Calculated properties

When CuCoAs2O7 [P1, triclinic] is calculated with r2SCAN+U, the mean electron mass is 8.40 m_e. We ran r2SCAN on the rubidium potassium mercury fluoride Rb2KHgF5 [Immm, orthorhombic] and found that its mean electron mass is 0.69 m_e. When Ag2PbSiF8 [P2/m, monoclinic] is calculated with r2SCAN, the mean electron mass is 0.87 m_e. When BiAsO4 [P21/c, monoclinic] is calculated with r2SCAN, the mean electron mass is 0.72 m_e.